Computed values

r2SCAN+SOC predicts that S substituting for P (site 2 of 3) in In7P3As3Sb (Imm2) (1 in 6) (remark: doubtful: it includes the strain energy of another functional's geometry) has a ΔE_sub of 0.11 eV.